First-principles data

formula & symmetry & case & functional & remark & result \\
\hline
Ta at the fcc Rh Σ9 (114)[1-10] symmetric tilt GB & - & areal solute density 1/1.23 nm⁻² & r²SCAN & this method missed its lab check & min E$_{seg}$ vs. substitutional solute in bulk Rh (E$_{seg}$ < 0: segregation favored) -0.41 eV \\
the aqueous cleavage of the Si-F bond of Si(OH)3-F by acid hydrolysis with H3O⁺ & - & 6 further explicit waters, etchant at 1 mol/L, associative path & ωB97M-V/SMD//B3LYP-D4 & this method missed its lab check; in ωB97M-V/SMD it lies below a neighboring minimum, so is no barrier from that side; probably too high, as the hydronium must stay beside the bond & ΔG‡(TS2, H transfer) measured from the separated reactants at 25 °C 51.4 kJ/mol \\
HfZrO4 & Pc & La on Zr's site next to Si on Hf's site, polar orthorhombic phase, Hf and Zr in alternate (001) planes, charge 0, spin 1/2, about C1 symmetry, nucleus: La with 8 O at 2.31 to 2.72 Å, part of the defect, 4.41 Å from the atom with the most spin & PBEsol on HSE06 geometries & a lower, rearranged state exists; the isotropic part lacks core polarization & ¹³⁹La Fermi contact hyperfine coupling -0.83 MHz; anisotropic ¹³⁹La hyperfine coupling constant b (A∥ = a + 2b) 0.54 MHz \\
oxygen vacancy near the HfO$_2$/GaN(0001) interface & - & depth 1.5 Å in a-HfO$_2$ from interface 2 with the N face (000-1) of GaN, site with 3 Hf neighbours & HSE06 & one site in one model; the defect moves or rebonds away from this site; this method missed its lab check; includes rebonding & ε$_{vert}$(+1→0) − E$_{VBM}$(GaN) 3.51 eV; lattice relaxation energy following the vertical +1 → 0 transition 1.29 eV; ε$_{vert}$(0→+1) − E$_{VBM}$(GaN) 0.27 eV; lattice relaxation energy following the vertical 0 → +1 transition 1.95 eV; mass-weighted atomic displacement on charge capture or emission, ΔQ (+1/0) 13.1 amu^½ Å \\
bare Si0.5Ge0.5(100), with buckled dimers (p(2×2)) & - & F atom (bonded to Si of the surface) of reacted BF3 (split into BF2 (on Ge) and F (on Si)), coverage 0.82 per nm² & HSE06 ΔSCF on r²SCAN+rVV10 geometries & its lab check passed, but had no case like this; one random arrangement of the alloy; other products may be lower & F 1s core ionization energy (relative to the vacuum level of the surface with no adsorbate, calibrated using one experimental peak) 690.21 eV \\
surface-hydroxylated m-ZrO$_2$(-111) (4.5 OH_br/nm²) & - & surface O atom (bonded to 3 Zr, and to Si of the adsorbate; 0.8 Å below the adsorbate-free surface's top heavy atom) beside intact adsorbed SiH3(NiPr2), surface coverage 0.75 nm⁻² & HSE06 ΔSCF on r²SCAN+rVV10 geometries & its lab check passed, but had no case like this; a bond of the surface opens & O 1s core ionization energy (relative to the vacuum level of the surface with no adsorbate, calibrated using one experimental peak) 534.96 eV; O 1s CLS relative to the substrate component 0.33 eV \\
reactant-side complex (gas-phase ligand exchange, Ru(CH$_3$)$_2$Cl$_2$ + Al(CH$_3$)$_3$ → Ru(CH$_3$)$_3$Cl + Al(CH$_3$)$_2$Cl) & - & spin triplet & PBE0-D3(BJ)//ωB97X-D3(BJ) & not checked against measurements & H − H(separated reactants) at 298 K -72.4 kJ/mol \\
CdTe (space group F-43m) doped with 2.3×10²⁰ cm⁻³ Li occupying 1.56% of the Cd sublattice & - & periodically arranged neutral impurities, cell dimensions from r2SCAN+rVV10 for the undoped crystal, no spin-orbit interaction & TASK on r²SCAN geometries & the same calculation in HSE06 missed its lab check & upward shift of the absorption onset energy 0.184 eV; hole optical mass 0.621 m₀; bare plasma frequency ω$_p$ 0.708 eV \\
bixbyite In2O3 & Ia-3 & Ga on In's site next to N on O's site, charge +2, spin 1/2, on the In site with 6 O at a mean 2.19 Å, about C1 symmetry, nucleus: N with 1 O at 1.36 Å, 1 Ga at 1.92 Å and 1 In at 2.54 Å, part of the defect and with the most spin & PBEsol on HSE06 geometries & - & isotropic ¹⁴N hfcc 19.9 MHz; ¹⁴N dipolar HFCC A$_{dip}$ (A∥ = A$_{iso}$ + 2A_dip) 31.5 MHz; e²Qq/h (¹⁴N) -4.47 MHz; spin density integrated over the atom's Voronoi cell 0.642 electrons \\
vacancy-compensated Ba-doped Pca2₁ Hf$_{0.5}$Zr$_{0.5}$O$_2$, Ba on 3.12% of cation sites and vacancies on 1.56% of O sites & - & lattice-matched to the polar phase's (111) plane under -3% biaxial strain, own minimum-energy orientation, cation disorder from a single Zr$_{16}$Hf$_{15}$BaO$_{63}$ SQS & LDA & not checked against measurements & pseudocubic short-axis length 4.949 Å; intermediate pseudo-cubic cell parameter 4.983 Å; longest cell edge in the pseudocubic setting 5.150 Å \\
SiH$_3$Cl* → SiH$_2$Cl* + H* on tetragonal MoSi$_2$(112), Si-terminated, 2.4 (CH$_3$)$_3$CN nm⁻² precoverage & - & in-plane cell area 1.65 nm² & rev-vdW-DF2 & this method missed its lab check on clean surfaces' barriers & transition-state energy relative to the adsorbed reactant 0.59 eV; reverse activation barrier from the separately adsorbed products 1.44 eV; transition-state energy relative to the gas-phase reactant 0.25 eV \\
InAlP2 (P-4m2) with Si on 12.5% of the Al sites (1.4×10²¹ cm⁻³) & - & ordered alloy, periodic array of neutral dopants, at the undoped r2SCAN lattice, no spin-orbit coupling & r²SCAN & not checked against measurements & E$_F$ − E$_C$ (rigid-band approximation, undoped host at the same electron concentration) 0.377 eV; DOS at the Fermi level in the rigid-band approximation (undoped host, same electron density) 7.2e+21 per eV per cm³ \\